First-principles data

r²SCAN predicts that diamond (Fd-3m) with In on 1.56% of the C sites (2.8×10²¹ cm⁻³) (periodic array of neutral dopants, at the undoped r2SCAN lattice, site symmetry -43m) (remark: not checked against measurements) has a mean NN distance dNN of In of 1.894 Å, a magnitude of the In off-centring from the lattice site of 0.00 Å, a total magnetic moment per dopant of 0.98 μB and an average bond length of the replaced host atom before doping of 1.541 Å.